Compound & Space group & Functional & Lowest q = 0 optical phonon frequency ν_opt (minus sign if imaginary) [cm⁻¹] \\
\hline
MnZnP2O7 & C2 & DFT (PBEsol) & 88.19 \\
HfTiAu2 & P4mm & hybrid DFT (HSE06) & 101.1 \\